DFT results

- (100)-oriented tetragonal VMo<sub>8</sub> surface in I4/mmm, no. 139, 9.3 Å thin film: r2SCAN surface energy per unit area 3.48 J/m2